1. monoclinic Mg2BrI3 (Pm, monoclinic): rVV10 ΔEf -1.5 eV/atom
2. L21 Ni2MgSb, (110)-oriented surface, thickness t = 10.8 Å: HSE06 vacuum work function 4.1 eV
3. MgPdAu6 (I4/mmm), (100) surface, 4.0 Å film: PBEsol specific surface energy 1.3 J/m²
4. trigonal AlIn3N3P (P3m1, trigonal), (11-20)-oriented surface, thickness t = 5.3 Å: r2SCAN conduction band minimum below the vacuum level 4.4 eV
5. orthorhombic MgSrH4 (Cmc2_1, orthorhombic): r2SCAN+rVV10 calculated bandgap energy 3.1 eV
6. cubic tetracalcium trialuminate (I-43m, cubic): HISS calculated maximum bandgap in the neighbourhood of the Fermi energy 6.401 eV, calculated occupied-unoccupied gap 6.401 eV
7. orthorhombic Al3Ni3Co (Imm2, orthorhombic), (100)-oriented surface, thickness t = 6.6 Å: rMS-RPBEl spin polarization ratio near the Fermi energy -34.57 %, max. atomic spin moment ms 1.811 μ_B
8. tetragonal cobalt distannide (I4/mcm, tetragonal), Fe at the Co position, site fraction 1/8: r2SCAN lattice parameter a 6.307 Å, unit-cell edge length c 5.437 Å, mean dopant-site bond length (CN = 10) 2.710 Å, relative variation of the volume per atom 0.042 %
9. monoclinic yttrium dicarbide (C2/m, monoclinic), neutral C vacancy (next to 2 C), Y-rich limit, 24-atom supercell: SevenNet-0 (machine-learned potential) formation enthalpy 0.6 eV
10. cubic Ru3Ge7 (Im-3m, cubic), neutral Ge vacancy (4-fold site), Ge-rich limit, 40-atom supercell: SCAN (remark: doubtful: it includes the strain energy of another functional's geometry) formation enthalpy 2.2 eV
11. hexagonal AuLiC2 (P-6m2, hexagonal), (11-20)-oriented surface, thickness t = 5.6 Å: HSE06 calculated Eg^dir 2.546 eV
12. rhombohedral CrRbSe2 (R-3m, rhombohedral), (11-20)-oriented surface, thickness t = 5.7 Å: HISS max. atomic spin moment ms 3.504 μ_B
13. ferroelectric lithium niobate (R3c, rhombohedral), Zn at the Nb position, site fraction 1/8: HSE06 (remark: doubtful: it includes the strain energy of another functional's geometry) substitution energy E_sub 11.1 eV
14. TlFeBr4 (Pnna): LDA (remark: not the ground state) max. atomic spin moment ms 3.557 μ_B
15. trigonal MnBaP2Se8 (P-3, trigonal): PBEsol C44 20.86 GPa, max. atomic spin moment ms 2.579 μ_B, Hill-averaged Poisson ratio 0.204, polycrystalline longitudinal sound velocity 3.457 km s⁻¹, polycrystalline transverse sound velocity 2.107 km s⁻¹, θD^el 241.8 K
16. Co2Pd3Ni3 (Cm), Ag substituting for Pd (next to 2 Co, 5 Ni and 5 Pd), 1 in 9: PET-OMat-S (machine-learned potential) substitution energy E_sub 0.5 eV
17. monoclinic IrLa2NaO6 (P2_1/c, monoclinic), neutral O vacancy (site 3 of 3), 40-atom simulation cell: r2SCAN mean outward relaxation of the nearest neighbours around the defect 0.007 Å, displacement d_max of the most displaced host atom 0.409 Å
18. trigonal Sn5S6Se4 (P-3m1, trigonal), neutral interstitial S, 45-atom simulation cell: r2SCAN+D3(BJ) displacement d_max of the most displaced host atom 1.683 Å
19. SrAu2AgGe (Imm2): PBEsol (remark: without LO-TO splitting) maximum zone-center phonon frequency (no LO-TO splitting) 206 cm^-1
20. YRhPdIn (F-43m), (110) surface, 7.0 Å film: r2SCAN specific surface energy 1.1 J/m²
21. RbTlAu2I4 (I222), (001) surface, 13.0 Å film: HISS+SOC (remark: doubtful: the result may owe much to the strain of another method's geometry) ionization energy 6.7 eV
22. tetragonal SnCu2MgTe4 (P-42m, tetragonal), neutral Te on the Sn site, 32-atom supercell, referenced to the pure elements: r2SCAN formation enthalpy 1.5 eV
23. hexagonal Al3MnY3Ge2 (P-62m, hexagonal), neutral Y on the Al site, 27-atom supercell, referenced to the pure elements: PBEsol (remark: not the ground state; doubtful) formation enthalpy 1.2 eV
24. orthorhombic CuAg2Li3 (Amm2, orthorhombic): PET-MAD-S 1.6 (machine-learned potential) K0 47 GPa